Calculated properties

According to optB88-vdW//rev-vdW-DF2, the elementary step SiHOCH(CH3)2* → SiOCH(CH3)2* + H* over the silicon-terminated (021) facet of C49-phase TiSi2 (axis convention a < c < b) (remark: not checked against measurements; the surface itself rearranges) has a ΔrE for separately adsorbed species of -0.42 eV.
At the HSE06-D3(BJ)//r2SCAN+rVV10 level, the reaction O-SiH2(NEt2)* → O-SiH2(NHEt)* + CH2=CH2 (alkene elimination; following O-H* + SiH2(NEt2)2 → O-SiH2(NEt2)* + HNEt2; the grafted Si is bonded to one O of the surface) on a-SiO2 with 4.1 OH/nm² (cell cross-section 1.45 nm² parallel to the surface) (remark: not checked against measurements; one patch of a glass that a learned potential made) shows a ΔE_rxn (separated products) of 1.10 eV, a reaction energy to separated products at the most favorable site found of 0.99 eV, an E_rxn, adsorbed final state, no desorption of 0.94 eV and a desorption energy of the gaseous product of 0.16 eV.
At the RPBE//rev-vdW-DF2 level, the surface reaction CH3C(C)O_ads → CH2C(C)O_ads + H_ads on single-crystal Ru(10-15) (remark: not checked against measurements) shows a ΔrE for separately adsorbed species of -0.30 eV.
At the rev-vdW-DF2 level, the surface reaction Mo(OH)F4_ads → MoOF4_ads + H_ads on single-crystal Mo(110) (remark: this method puts whole depositions too far uphill) shows a ΔrE for separately adsorbed species of -0.71 eV.
According to ωB97M-V//r2SCAN+rVV10, the reaction SiHCl3 → SiHCl2* + Cl* (opening one of the surface's Si-Ge bonds) on Si0.5Ge0.5(100)-(2×1), with one Cl on each dimer atom (1.22 nm² cell) (remark: not checked against measurements; one random arrangement of the alloy) has a reaction energy with the products still adsorbed, referenced to the separated reactants of 1.09 eV.
At the rev-vdW-DF2 level, cyclo[CH(SiI)CHCHCHCH]* decomposition to (Cp)* and SiI* over Si-terminated TiSi(210) (indexed with b < c < a) (remark: not checked against measurements) shows a ΔrE for separately adsorbed species of -0.26 eV.
At the r2SCAN+rVV10 level, the reaction Al (adatom) + Si (top layer) → Al (top layer) + Si (adatom) (an adatom's exchange into the top layer) on adsorbate-free Si(001)-(2×1) strained biaxially by −1.5% in the surface plane (cell cross-section 2.29 nm² parallel to the surface) (remark: not checked against measurements) shows a reaction energy, E(products) − E(reactants) of 0.45 eV and a ΔEr to the product at the lowest-energy site found of 0.07 eV.
According to rev-vdW-DF2, the surface reaction CH2NH2_ads → CH2NH_ads + H_ads on single-crystal Co(0001) (remark: not checked against measurements) has a ΔrE for separately adsorbed species of -0.25 eV.